In-Ga-Zn oxide (amorphous, 1:2:1 metal atomic ratio), Zn atom (bonded to 3 O; to 4 O without the defect; 3.24 Å from the defect) at an O vacancy (charge +2; the missing O was bonded to 2 Ga and 1 Zn; nearest metals Ga at 1.9 Å, Zn at 2.3 Å, Ga at 2.6 Å, Zn at 3.2 Å and Zn at 3.2 Å) | LAK on r2SCAN geometries (remark: such values missed their lab check; a learned potential made the glass) | nuclear quadrupole coupling constant C_Q of ⁶⁷Zn: 53.7 MHz
a-Ga-Zn-O (cation ratio Ga:Zn = 1:2), Zn atom (bonded to 3 O; 2.13 Å from the defect) at an O vacancy holding two H (charge +2; as one H on metal and a hydroxyl; the missing O was bonded to 4 Zn; nearest metals Zn at 1.8 Å, Zn at 1.9 Å, Zn at 2.1 Å, Zn at 2.4 Å and Zn at 3.4 Å) | LAK on r2SCAN geometries (remark: such values missed their lab check; a learned potential made the glass) | nuclear quadrupole coupling constant C_Q of ⁶⁷Zn: 46.8 MHz
a-In-Zn-O (cation ratio In:Zn = 1:1), Zn atom (bonded to 4 O; 3.67 Å from the defect) at an O vacancy holding one H (charge -1; as H on metal; the missing O was bonded to 1 In and 2 Zn; nearest metals Zn at 1.8 Å, In at 2.4 Å, Zn at 2.4 Å, In at 3.4 Å and Zn at 3.7 Å) | LAK on r2SCAN geometries (remark: such values missed their lab check; a learned potential made the glass; it may ionize in a larger cell; metals trap two of the electrons, and in HSE06 such forms are almost never as stable as charge +1) | nuclear quadrupole coupling constant C_Q of ⁶⁷Zn: 17.6 MHz
In-Ga-Zn oxide (amorphous, 1:3:2 metal atomic ratio), Zn atom (bonded to 4 O at 1.92 to 2.15 Å), sample 6, generated by quenching, no defect introduced | r2SCAN (remark: such values missed their lab check; a learned potential made the glass; the sign means little, as η is near 1) | nuclear quadrupole coupling constant C_Q of ⁶⁷Zn: 23.7 MHz | asymmetry parameter of the nuclear quadrupole interaction: 0.97
amorphous In-Zn oxide (In:Zn = 1:5), Zn atom (bonded to 4 O; 3.45 Å from the defect) at an O vacancy holding two H (charge +2; as one H on metal and a hydroxyl; the missing O was bonded to 2 In and 2 Zn; nearest metals Zn at 1.9 Å, Zn at 1.9 Å, In at 2.6 Å, In at 2.9 Å and Zn at 3.3 Å) | r2SCAN (remark: such values missed their lab check; a learned potential made the glass; the sign means little, as η is near 1) | nuclear quadrupole coupling constant C_Q of ⁶⁷Zn: 22.0 MHz | asymmetry parameter of the nuclear quadrupole interaction: 0.95
a-Ga-Zn-O (cation ratio Ga:Zn = 1:5), Zn atom (bonded to 4 O; 3.60 Å from the defect) at interstitial H (charge -1; as a hydroxyl; nearest metals Zn at 2.2 Å, Zn at 2.3 Å, Zn at 2.3 Å, Zn at 2.4 Å and Zn at 2.5 Å) | r2SCAN (remark: such values missed their lab check; a learned potential made the glass; it may ionize in a larger cell; metals trap two of the electrons, and in HSE06 such forms are almost never as stable as charge +1) | nuclear quadrupole coupling constant C_Q of ⁶⁷Zn: -23.4 MHz | asymmetry parameter of the nuclear quadrupole interaction: 0.19
amorphous In-Zn oxide (In:Zn = 1:3), Zn atom (bonded to 3 O; to 4 O without the defect; 1.89 Å from the defect) at an O vacancy holding one H (charge -1; as H on metal; the missing O was bonded to 1 In and 3 Zn; nearest metals In at 1.5 Å, Zn at 1.8 Å, Zn at 1.9 Å, Zn at 2.2 Å and In at 3.3 Å) | LAK on r2SCAN geometries (remark: such values missed their lab check; a learned potential made the glass; it may ionize in a larger cell; metals trap two of the electrons, and in HSE06 such forms are almost never as stable as charge +1) | nuclear quadrupole coupling constant C_Q of ⁶⁷Zn: 17.9 MHz
In-Ga-Zn oxide (amorphous, 2:3:1 metal atomic ratio), Zn atom (bonded to 4 O; to 5 O without the defect; 3.74 Å from the defect) at interstitial H (charge -1; as a hydroxyl; nearest metals In at 2.6 Å, Ga at 2.8 Å, In at 2.9 Å, Ga at 3.0 Å and In at 3.1 Å) | LAK on r2SCAN geometries (remark: such values missed their lab check; a learned potential made the glass; metals trap two of the electrons, and in HSE06 such forms are almost never as stable as charge +1; includes a lasting rearrangement of the glass) | nuclear quadrupole coupling constant C_Q of ⁶⁷Zn: 36.5 MHz
In-Ga-Zn oxide (amorphous, 2:1:3 metal atomic ratio), Zn atom (bonded to 4 O; 3.89 Å from the defect) at an O vacancy (charge +2; the missing O was bonded to 2 Ga and 2 Zn; nearest metals Ga at 2.1 Å, Zn at 2.2 Å, Zn at 2.4 Å, Ga at 2.4 Å and Zn at 3.2 Å) | r2SCAN (remark: such values missed their lab check; a learned potential made the glass) | nuclear quadrupole coupling constant C_Q of ⁶⁷Zn: 20.6 MHz | asymmetry parameter of the nuclear quadrupole interaction: 0.37
amorphous In-Ga-Zn oxide (In:Ga:Zn = 5:1:6), Zn atom (bonded to 4 O at 1.97 to 2.02 Å), defect-free, quenched sample 6 | r2SCAN (remark: such values missed their lab check; a learned potential made the glass) | nuclear quadrupole coupling constant C_Q of ⁶⁷Zn: 29.4 MHz | asymmetry parameter of the nuclear quadrupole interaction: 0.31
a-Ga-Zn-O (cation ratio Ga:Zn = 1:1), Zn atom (bonded to 4 O; 2.93 Å from the defect) at an O vacancy holding one H (charge -1; as H on metal; the missing O was bonded to 2 Ga and 1 Zn; nearest metals Ga at 1.2 Å, Ga at 1.7 Å, Zn at 2.7 Å, Ga at 3.5 Å and Zn at 3.6 Å) | r2SCAN (remark: such values missed their lab check; a learned potential made the glass; metals trap two of the electrons) | nuclear quadrupole coupling constant C_Q of ⁶⁷Zn: 18.3 MHz | asymmetry parameter of the nuclear quadrupole interaction: 0.70
amorphous In-Zn oxide (In:Zn = 1:2), Zn atom (bonded to 3 O; 3.89 Å from the defect) at an O vacancy (charge 0; the missing O was bonded to 2 In and 1 Zn; nearest metals Zn at 1.6 Å, In at 1.7 Å, In at 1.8 Å, In at 3.3 Å and Zn at 3.6 Å) | HSE06 on r2SCAN geometries (remark: such values missed their lab check; a learned potential made the glass) | nuclear quadrupole coupling constant C_Q of ⁶⁷Zn: 52.0 MHz